DFT results

We ran r2SCAN on ScZr5Ru4 (P4/mmm) and found that its mean interband ε2 from 800 to 2500 nm is 39. We ran r2SCAN on HfZr2Ni4Bi2Sb2 (I-42m) and found that its electron density of states mass is 2.0 m_e, its effective density of conduction states at 300 K is 7e+19 per cm³, its distance to the next conduction band is 0.00 eV, its hole mass is 1.0 m_e, its hole density of states mass is 2.5 m_e and its effective density of valence states at 300 K is 9.8e+19 per cm³. When MoNi6Cu (P4/mmm) is calculated with r2SCAN, the field gradient Vzz (Mo) is 1.59 ×10²¹ V/m², the field gradient's asymmetry (Mo) is 0.00, the quadrupole coupling size (Mo) is 0.844 MHz, the highest NQR line (Mo) is 0.253 MHz, the field gradient Vzz (Cu) is 1.02 ×10²¹ V/m² and the field gradient's asymmetry (Cu) is 0.00. We ran r2SCAN on FeRu5Ga4 (P4/mmm) and found that its volume is 13 Å³/atom. When Zn2SiS4 (I-42m) is calculated with r²SCAN shifted to the HSE06 gap, the refractive index at 589 nm (across c) is 2.35 and the refractive index at 589 nm (along c) is 2.33. When C7H8S3 (P212121) is calculated with r²SCAN+rVV10, the volume is 11 Å³/atom. We ran r2SCAN on Ca2NiCu2 (Immm) and found that its elastic constant (C11) is 118 GPa, its elastic constant (C12) is 60.6 GPa, its elastic constant (C13) is 35.8 GPa, its elastic constant (C22) is 101 GPa, its elastic constant (C23) is 34.9 GPa and its elastic constant (C33) is 85.0 GPa. When NaCr2MoF8 (C2/m) is calculated with r²SCAN+U, the net moment is 0.0 μB/atom. When Sr2Cu3Zn2 (C2/m) is calculated with r2SCAN, the field gradient Vzz (Sr) is -7.59 ×10²¹ V/m², the field gradient's asymmetry (Sr) is 0.74, the quadrupole coupling size (Sr) is 56.0 MHz, the highest NQR line (Sr) is 8.90 MHz, the field gradient Vzz (Zn) is 6.83 ×10²¹ V/m² and the field gradient's asymmetry (Zn) is 0.07. We ran r2SCAN on Pd2Au8Sn (C2/m) and found that its mean Bader basin volume (Pd) is 15.5 Å³, its mean Bader basin volume (Au) is 18.1 Å³ and its mean Bader basin volume (Sn) is 16.4 Å³. We ran r²SCAN+rVV10 shifted to the HSE06 gap on Sr2EuAsCl3 (P4/mmm) and found that its refractive index at 589 nm (across c) is 2.24 and its refractive index at 589 nm (along c) is 2.46. We ran r²SCAN+U+rVV10 on Rb3TiCl4F2 (I4/mmm) and found that its nearest neighbours (Ti–F) is 1.86 Å, its nearest neighbours (Ti–Cl) is 2.49 Å, its nearest neighbours (Rb–F) is 2.61 Å and its nearest neighbours (Rb–Cl) is 3.05 Å.